First-principles data

Calculations on orthorhombic HfSiC2 (space group No. 26) with r2SCAN (remark: doubtful) yield a CBM effective mass of 0.68 mₑ.

Calculations on rhombohedral B4PAsSb2 (space group No. 160) with HISS yield a CBM effective mass of 0.29 mₑ.

With WC, we obtain for monoclinic Li4Si2TeSe4S (space group No. 8) a CBM effective mass of 0.55 mₑ.

Calculations on SrCO3 (space group P21/m) with r2SCAN yield a CBM effective mass of 1.28 mₑ.

Calculations on MgCdHf2Ti2O10 (space group Cm) with LDA (remark: doubtful) yield a CBM effective mass of 4.20 mₑ.

With GLLB-SC, we obtain for Zn3STe2 (space group Cc) a CBM effective mass of 0.12 mₑ.

With PBEsol, we obtain for triclinic SrAs2SeS3 (space group No. 1) a CBM effective mass of 0.30 mₑ.

With LDA, we obtain for tetragonal Cd2ZnMgLi4As4 (space group No. 121) a CBM effective mass of 0.06 mₑ.

Calculations on Ag2HgSiOTe2Se (space group Cm) with PBEsol (remark: doubtful: the gap is so narrow that the bands may be inverted) yield a CBM effective mass of 0.11 mₑ.

Calculations on a nanosheet of monoclinic CuSO4 (space group No. 11) (2 layers) with rVV10 (remark: not the ground state; doubtful) yield a CBM effective mass of 5.08 mₑ.

With r2SCAN+D3(BJ), we obtain for rhombohedral GaAuS2 (space group No. 166) a CBM effective mass of 0.26 mₑ.

Calculations on a sheet of TaO2I (space group Cmcm) (2 layers) with r2SCAN+D3(BJ) yield a CBM effective mass of 0.32 mₑ.

Calculations on NaSbSe2 (space group C2/m) with r2SCAN yield a CBM effective mass of 0.19 mₑ.

With LDA, we obtain for tetragonal Al2SrTe4 (space group No. 125) a CBM effective mass of 0.25 mₑ.

With HSE06, we obtain for orthorhombic AlAgSe2 (space group No. 33) a CBM effective mass of 0.17 mₑ.

Calculations on orthorhombic SrS2O (space group No. 41) with HSE06 yield a CBM effective mass of 0.92 mₑ.

Calculations on rhombohedral AuBa2O2I (space group No. 166) with HSE06 yield a CBM effective mass of 0.59 mₑ.

With TASK, we obtain for orthorhombic Al5P2AsSb2 (space group No. 44) a CBM effective mass of 0.33 mₑ.

Calculations on rhombohedral Sr2SeBr2 (space group No. 166) with r2SCAN+D3(BJ) yield a CBM effective mass of 0.68 mₑ.

With HSE06+D3(BJ), we obtain for a nanosheet of monoclinic Hf5S6Se4 (space group No. 12) (2 layers) (remark: doubtful) a CBM effective mass of 0.44 mₑ.

Calculations on Cd2SnO4 (space group C2/m) with mBEEF yield a CBM effective mass of 0.21 mₑ. Experimentally, Cd2SnO4 (phase not stated) has an electron mass of 0.22 m_e (film, 2.8e+20 carriers per cm³, degenerate n-type, varies with carrier density).

Calculations on tetragonal Sc2AgLiSe4 (space group No. 82) with PBEsol yield a CBM effective mass of 1.06 mₑ.

With mBEEF, we obtain for SrYSe2F (space group P4/nmm) a CBM effective mass of 0.38 mₑ.

With PBEsol, we obtain for ScGa2CrO6 (space group R3) a CBM effective mass of 0.62 mₑ.